First-principles data

MgYAgAu in I4/mmm by HSE12s -> calculated energy gap 0.00 eV
MgRh2BiO6 in R3, neutral Rh vacancy (site 1 of 2), 40-atom cell, from the pure elements by GAM (remark: doubtful: it includes the strain energy of another functional's geometry) -> formation energy E_f 0.97 eV
Ba2Sr2Cu in P4/mmm, Au at the Cu position, doped with 25% gold by rev-vdW-DF2 -> mean density of states in a window of roughly ±0.4 eV centred on EF 1.107 states/eV per atom
Na4TlI5 in Immm, (010) face, 13.2 Å thick film by HSE06 -> average nearest-neighbor distance ⟨dNN⟩ 3.227 angstrom, film thickness measured between the outermost atomic centers 10.62 angstrom, shortest interatomic distance 3.152 angstrom